Simulation summary

We ran r2SCAN on Pt3FeV2 (Cmmm) (remark: not the ground state) and found that its V/N is 14.0 A^3/atom.